the water-solvated [Sn(C2H4NO2)(OH)3(H2O)] complex (distorted octahedral, singlet, ligand bound by 1 amine N and 1 carboxyl O; ligand, in any protonation state: glycinate) was studied in B3LYP-D4/C-PCM with no outer waters, where its Sn-O(carboxy) bond length equals 2.133 Å, its Sn–N(amine) bond length equals 2.237 Å, its minimum tin–oxygen bond length to an OH ligand equals 2.016 Å, its length of the longest tin–hydroxide bond equals 2.024 Å and its Sn–OH₂ distance equals 2.323 Å.